Computed values

crystal, symmetry, method, net magnetic moment μ [Bohr magnetons per atom]
orthorhombic TaW, #74, r2SCAN, 0.00